Q: What does r²SCAN+rVV10 give for ThLuSb (I4/mmm, no. 139) (remark: the magnetic order is undecided)?
A: The energy of the lowest non-ferromagnetic order relative to the ferromagnetic state is -1 meV per magnetic atom.

Q: What does DFT (r2SCAN) give for Ir2Ca2I (P-6m2, no. 187) (remark: the magnetic order is undecided)?
A: The energy of the lowest non-ferromagnetic order relative to the ferromagnetic state is 1 meV per magnetic atom.